compound  system  theory  remark  surface density of contacts between the film's K and the electrode's Ru [per nm²]  minimum d(K–Ru) across the interface (film K, electrode Ru) [Å]  average K(film)–Ru(electrode) bond length [Å]  surface density of contacts between the film's K and the electrode's Sr [per nm²]  minimum d(K–Sr) across the interface (film K, electrode Sr) [Å]  average K(film)–Sr(electrode) bond length [Å]
P4mm KNbO3(001) slab between two RuO2-terminated SrRuO3(001) electrodes held at the same potential  17 cation planes thick, ending in KO, cubic perovskite SrRuO3 strained to fit the film, abrupt single-domain model, at the interface that the polarization points toward  r2SCAN+rVV10  not checked against measurements  25.4  3.38  3.38  6.3  3.80  3.80